Computed values

* Zr3Nb2GaSi3 in P63/mcm: r²SCAN total magnetic moment per atom 0.00 μB per atom
* monoclinic SrAl2O4: r²SCAN total magnetic moment per atom 0.00 μB per atom
* Cu2ThN2 in P-3m1: r²SCAN total magnetic moment per atom 0.00 μB per atom
* V8Pt(11-20) slab in P-3m1: GGA-PBE workfunction 4.66 eV
* (CH3)(SiH3)PH on a Si–Ge dimer of Si(100) at +2% strain: PySCF (PBE-D3) binding energy of the undissociated molecule 1.51 eV, Ea (H transfer) 0.493 eV, BE of the dissociated adsorbate 2.35 eV, exothermicity of the dissociation step 0.841 eV
* MoS2: monolayer MoS2 with 4 O added, structure 834bca: our DFT code (PBEsol) energy relative to the initial configuration -0.65 eV
* boron-doped diamond (C) with [B] = 10^18.8 cm⁻³ grown at 1700 °C: VASP (PBEsol with hybrid band edges) (remark: in holes, at the solubility limit) log10 of the doping limit per cubic centimeter 17.76
* Cu4AuSc5O10 in P63/mmc: HSE formation energy per atom -2.49 eV atom⁻¹
* TlIF6 in R-3: vdW-DF-cx theoretical Eg 3.61 eV
* B2 KCl in Pm-3m: r2SCAN+rVV10 theoretical smallest direct gap 6.09 eV; vs experimental value: KCl (Fm-3m): band gap 8.4 eV (direct)
* ThMgSb in I4/mmm: GGA-PBE crystallographic density Dx 7.74 g/cm^3, E_hull (compound itself excluded from the hull) 39 meV/atom, E_coh per atom 4.06 eV atom⁻¹, DOS at EF 0.79 per eV per atom
* ScMo2CN2 in P63/mmc: r²SCAN crystallographic density Dx 7.40 g/cm^3, E_hull (compound itself excluded from the hull) 10 meV/atom, E_coh per atom 6.39 eV atom⁻¹, DOS at EF 0.30 per eV per atom
* Ba2CuNiN2(010) slab in Pmmm, different cut, spin-unpolarized: r²SCAN E_surf 1.03 J/m2
* orthorhombic Ca2Si in Pnma: HSE theoretical smallest direct gap 0.71 eV; vs experimental value: band gap 0.9 eV (298 K, from conductivity slope or optical absorption edge, not stated which)
* silicon (111) functionalized with a 2:1 mixed monolayer of CH3 and iodine: GGA-PBEsol energy change upon grafting -0.0232 eV per site
* Cs3Cd2Cl2F5 in I4/mmm: r²SCAN crystallographic density Dx 4.82 g/cm^3, E_hull (compound itself excluded from the hull) 18 meV/atom, E_coh per atom 3.42 eV atom⁻¹
* MgMo6S8 in P-1, (100) surface: r²SCAN E_surf 0.32 J/m2
* B2 HfOs: GGA-PBE total magnetic moment per atom 0.00 μB per atom
* Tl2MgCl4 in I4/mmm: DD-RSH-CAM with spin-orbit coupling offset of the lowest direct gap above the band gap calculated with DD-RSH-CAM 0.09 eV
* gahnite (ZnAl2O4), Si substituting for Al (Si_Al): the study of a defect (r2SCAN, against HSE06's band edges) defect formation energy at mid-gap under the most favorable growth conditions 0.18 eV
* CaCuOCl in Cmcm: HSE theoretical smallest direct gap 3.67 eV
* CdTe (dopant: As, doping density: 10^17.3/cm³, growth: 600 °C at anion share 0.1): VASP (PBEsol with hybrid band edges) (remark: in holes, at the solubility limit) log10 of the doping limit per cubic centimeter 16.99
* ordered Mg0.5Hg0.5O in R-3m: G0W0 with the Bethe-Salpeter equation (from r2SCAN) energy of the lowest-lying direct excitonic state at the G₀W₀+BSE level 3.60 eV, theoretical exciton binding energy included in the optical gap 0.41 eV
* Li2PdCl6(001) slab in P-1: r2SCAN+rVV10 semilocal IP 8.12 eV, χ (semilocal DFT) 6.58 eV